Calculated properties

crystal & space group & system & functional & thermoelectric power from AMSET for 10¹⁹ electrons/cm³ at 600 K [μV/K] & maximum n-type power factor at 600 K (AMSET) [μW/(cm K²)] & AMSET power factor at 600 K and optimal electron doping along the most favourable axis [μW/(cm K²)] & n-type power factor anisotropy at 600 K (AMSET, best-axis peak over worst-axis value at the same doping) & maximum figure of merit zT under electron doping at 600 K using an assumed lattice thermal conductivity \\
\hline
BaZn$_{2}$As$_{2}$ & P$\bar{3}$m1 & temperature: 600, bands: hse06, carriers: electrons, doping: 19 & AMSET without the carriers' screening of phonons (r²SCAN's bands fitted to HSE06's, with spin-orbit coupling) & -307 & 33.2 & 48.3 & 16.0 & 0.72 \\
CsNa$_{2}$Sn$_{3}$Sb$_{3}$ & P3m1 & temperature: 600, bands: hse06, carriers: electrons, doping: 19 & AMSET without the carriers' screening of phonons (r²SCAN's bands fitted to HSE06's, with spin-orbit coupling) & -316 & 36.6 & 46.6 & 2.9 & 1.20 \\
CsInSb4 & C2 & temperature: 600, bands: hse06, carriers: electrons, doping: 19 & AMSET without the carriers' screening of phonons (r²SCAN's bands fitted to HSE06's, with spin-orbit coupling) & -432 & 31.5 & 39.8 & 1.5 & 1.11 \\
CdZnSb2 & P21/c & temperature: 600, bands: hse06, carriers: electrons, doping: 19 & AMSET without the carriers' screening of phonons (r²SCAN's bands fitted to HSE06's, with spin-orbit coupling) & -330 & 76.7 & 85.4 & 1.2 & 1.99 \\